Computed values

According to r2SCAN+rVV10, InGeAsSe (R3m, #160) has a mass per unit volume of 5.31 g/cm³, an energy above the convex hull of competing phases of 47 meV per atom and an E$_{coh}$ per atom of 3.43 eV atom⁻¹.
At the r2SCAN level, Hf$_{3}$ZrTa$_{8}$Sb$_{3}$As (Pmm2, #25) shows a mass per unit volume of 13.39 g/cm³, an energy above the convex hull of competing phases of 23 meV per atom, an E$_{coh}$ per atom of 6.56 eV atom⁻¹ and an electronic density of states at the Fermi level N(E$_{F}$) of 0.46 per eV per atom.
At the r2SCAN level, Ba$_{3}$Si$_{4}$C$_{2}$ (Ibam, #72) shows a mass per unit volume of 3.77 g/cm³ and an E$_{coh}$ per atom of 4.80 eV atom⁻¹.
According to r2SCAN, Ru$_{4}$ZnSi$_{3}$ (P$\bar{4}$m2, #115) has a mass per unit volume of 9.19 g/cm³, an energy above the convex hull of competing phases of 5 meV per atom, an E$_{coh}$ per atom of 5.63 eV atom⁻¹ and an electronic density of states at the Fermi level N(E$_{F}$) of 0.36 per eV per atom.
According to r2SCAN, Na$_{2}$NiBeGa$_{4}$As$_{3}$ (P6$_{3}$/mmc, #194) has a mass per unit volume of 4.92 g/cm³, an energy above the convex hull of competing phases of 27 meV per atom, an E$_{coh}$ per atom of 3.22 eV atom⁻¹ and an electronic density of states at the Fermi level N(E$_{F}$) of 0.08 per eV per atom.
At the r2SCAN level, Sr4BeSi3B2O14 (P-421m) (no spin) shows a mass per unit volume of 4.05 g/cm³ and an E$_{coh}$ per atom of 6.32 eV atom⁻¹.
According to r2SCAN, HfTaC2 (I41/amd) has a mass per unit volume of 13.59 g/cm³, an energy above the convex hull of competing phases of 15 meV per atom, an E$_{coh}$ per atom of 8.30 eV atom⁻¹ and an electronic density of states at the Fermi level N(E$_{F}$) of 0.26 per eV per atom. Measurements on Ta0.5Hf0.5C (alloy, rock salt, Fm-3m) find a density of 13.6 g/cm³ (X-ray diffraction).
At the r2SCAN level, LaMg2NbN4 (Pmn21) shows a mass per unit volume of 4.65 g/cm³, an energy above the convex hull of competing phases of 10 meV per atom and an E$_{coh}$ per atom of 5.42 eV atom⁻¹.
According to r2SCAN+rVV10, LiAgSn$_{2}$Si$_{3}$As$_{6}$ (I222, #23) has a mass per unit volume of 4.86 g/cm³, an energy above the convex hull of competing phases of 24 meV per atom and an E$_{coh}$ per atom of 3.58 eV atom⁻¹.
At the r2SCAN+rVV10 level, Y$_{2}$RhTa$_{3}$O$_{6}$F$_{12}$ (P$\bar{3}$, #147) shows a mass per unit volume of 5.51 g/cm³, an energy above the convex hull of competing phases of 105 meV per atom and an E$_{coh}$ per atom of 6.17 eV atom⁻¹.
According to r2SCAN+rVV10, Sr$_{2}$B$_{6}$O$_{11}$ (P2/c, #13) has a mass per unit volume of 2.66 g/cm³, an energy above the convex hull of competing phases of 128 meV per atom and an E$_{coh}$ per atom of 6.59 eV atom⁻¹.
According to r2SCAN+rVV10, Ag$_{2}$GaNbO$_{2}$(AsO$_{4}$)$_{2}$ (Pna2$_{1}$, #33) has a mass per unit volume of 5.24 g/cm³, an energy above the convex hull of competing phases of 24 meV per atom and an E$_{coh}$ per atom of 4.79 eV atom⁻¹.
According to r2SCAN+U, TiTaO4 (I41md) has a mass per unit volume of 7.09 g/cm³ and an energy above the convex hull of competing phases of -46 meV per atom.
At the r2SCAN level, Li4ON2 (Imm2) shows a mass per unit volume of 1.83 g/cm³, an energy above the convex hull of competing phases of 160 meV per atom, an E$_{coh}$ per atom of 3.59 eV atom⁻¹ and an electronic density of states at the Fermi level N(E$_{F}$) of 0.07 per eV per atom.
According to r2SCAN+rVV10, Hf$_{2}$O$_{3}$Se (P2$_{1}$, #4) has a mass per unit volume of 9.22 g/cm³, an energy above the convex hull of competing phases of 165 meV per atom and an E$_{coh}$ per atom of 7.22 eV atom⁻¹.
At the r2SCAN level, La$_{3}$IrO (Pnma, #62) shows a mass per unit volume of 8.60 g/cm³, an energy above the convex hull of competing phases of 17 meV per atom, an E$_{coh}$ per atom of 5.99 eV atom⁻¹ and an electronic density of states at the Fermi level N(E$_{F}$) of 0.70 per eV per atom.
According to r2SCAN+U, Hg$_{2}$Ni$_{3}$SbO$_{8}$ (P4$_{3}$2$_{1}$2, #96) has a mass per unit volume of 8.07 g/cm³ and an energy above the convex hull of competing phases of 27 meV per atom.
According to r2SCAN, Bi2InO6 (P42/mnm) has a mass per unit volume of 8.28 g/cm³, an energy above the convex hull of competing phases of 41 meV per atom, an E$_{coh}$ per atom of 3.88 eV atom⁻¹ and an electronic density of states at the Fermi level N(E$_{F}$) of 0.18 per eV per atom.
According to r2SCAN, Ta$_{2}$VMn$_{3}$ (P$\bar{3}$m1, #164) has a mass per unit volume of 11.98 g/cm³, an energy above the convex hull of competing phases of 73 meV per atom, an E$_{coh}$ per atom of 5.13 eV atom⁻¹ and an electronic density of states at the Fermi level N(E$_{F}$) of 0.24 per eV per atom.
According to r2SCAN, Sc$_{2}$H$_{2}$S (P$\bar{3}$m1, #164) has a mass per unit volume of 3.31 g/cm³, an energy above the convex hull of competing phases of -28 meV per atom, an E$_{coh}$ per atom of 4.46 eV atom⁻¹ and an electronic density of states at the Fermi level N(E$_{F}$) of 0.17 per eV per atom.
According to r2SCAN, tin(II) bromide iodide (Pnma, #62) has a mass per unit volume of 4.90 g/cm³, an energy above the convex hull of competing phases of -3 meV per atom and an E$_{coh}$ per atom of 2.63 eV atom⁻¹.
According to r2SCAN+U, ZnMnMo$_{3}$O$_{8}$ (P6$_{3}$mc, #186) has a mass per unit volume of 6.08 g/cm³ and an energy above the convex hull of competing phases of 99 meV per atom.
According to r2SCAN, AgZn$_{2}$AlTe$_{4}$ (I$\bar{4}$2m, #121) has a mass per unit volume of 5.44 g/cm³, an energy above the convex hull of competing phases of 5 meV per atom and an E$_{coh}$ per atom of 2.81 eV atom⁻¹.
At the r2SCAN level, Cu$_{6}$Zn$_{6}$Al (I4/mmm, #139) shows a mass per unit volume of 8.10 g/cm³, an energy above the convex hull of competing phases of 29 meV per atom, an E$_{coh}$ per atom of 2.88 eV atom⁻¹ and an electronic density of states at the Fermi level N(E$_{F}$) of 0.21 per eV per atom.
According to r2SCAN+U, Na$_{8}$SrCaFe$_{6}$(PO$_{4}$)$_{8}$ (P$\bar{1}$, #2) has a mass per unit volume of 3.55 g/cm³ and an energy above the convex hull of competing phases of 24 meV per atom.
At the r2SCAN level, HfB (I41/amd) shows a mass per unit volume of 12.17 g/cm³, an energy above the convex hull of competing phases of 68 meV per atom, an E$_{coh}$ per atom of 7.01 eV atom⁻¹ and an electronic density of states at the Fermi level N(E$_{F}$) of 0.39 per eV per atom. Measurements on HfB (cubic, Fm-3m) find a density of 12.8 g/cm³ (theoretical density).
At the r2SCAN+U level, V$_{2}$W$_{2}$O$_{11}$ (C2/m, #12) shows a mass per unit volume of 5.43 g/cm³ and an energy above the convex hull of competing phases of 21 meV per atom.
According to r2SCAN+rVV10, Ca$_{2}$SnGeTe$_{4}$ (Cm, #8) has a mass per unit volume of 5.16 g/cm³, an energy above the convex hull of competing phases of 29 meV per atom and an E$_{coh}$ per atom of 3.77 eV atom⁻¹.
According to r2SCAN, MoAlGe2 (P42/mnm) has a mass per unit volume of 5.94 g/cm³, an energy above the convex hull of competing phases of 211 meV per atom, an E$_{coh}$ per atom of 4.23 eV atom⁻¹ and an electronic density of states at the Fermi level N(E$_{F}$) of 0.09 per eV per atom.
At the r2SCAN+rVV10 level, lithium tetrafluoroborate (Cmcm, #63) shows a mass per unit volume of 2.68 g/cm³, an energy above the convex hull of competing phases of -82 meV per atom and an E$_{coh}$ per atom of 5.08 eV atom⁻¹. When LiBF4 (orthorhombic) is measured, the density is 1.967 g/cm³.
At the r2SCAN+rVV10 level, V$_{6}$SiAs (F4$_{1}$32, #210) shows a mass per unit volume of 6.61 g/cm³, an energy above the convex hull of competing phases of -4 meV per atom, an E$_{coh}$ per atom of 5.21 eV atom⁻¹ and an electronic density of states at the Fermi level N(E$_{F}$) of 1.11 per eV per atom.
At the r2SCAN+rVV10 level, NaMgBi (P4/nmm, #129) shows a mass per unit volume of 4.99 g/cm³, an energy above the convex hull of competing phases of -97 meV per atom and an E$_{coh}$ per atom of 2.35 eV atom⁻¹.